Calculated properties

Q: What does GW (G0W0 from HSE06) give for Al₃B₃N₃SbP₂ (No. 157) (ε_biax = -0.75% in the (0001) plane)?
A: The calculated smallest direct gap is 1.776 eV and the median photon energy of the optical transitions is 6.917 eV.

Task: estimate the r²SCAN result for MgGeP2 (I-42d) (+3% biaxial strain in the (001) plane).
Answer: calculated smallest direct gap 1.462 eV
Measurements on unstrained MgGeP2 (sphalerite, F-43m) find a band gap of 2.0 eV.

Q: What does HSE06@PBE give for ZnN₂O₆ (No. 205) (uniaxially strained by -0.8% along [110])?
A: The calculated smallest direct gap is 5.577 eV.

Task: estimate the HSE result for SrNiTeO₆ (No. 149).
Answer: calculated smallest direct gap 3.237 eV

Task: estimate the GGA-PBEsol result for LuWN₃ (No. 12).
Answer: calculated smallest direct gap 0.430 eV

Task: estimate the HSE result for Al2W2O7 (C2/m) (at 10 GPa) (remark: doubtful).
Answer: calculated smallest direct gap 0.613 eV

Task: estimate the DD-RSH-CAM result for C14N2H6SeO (P1).
Answer: calculated smallest direct gap 2.964 eV

Q: What does GW (G0W0 from r2SCAN) give for Rb₂CaBr₄ (No. 139)?
A: The calculated smallest direct gap is 6.819 eV.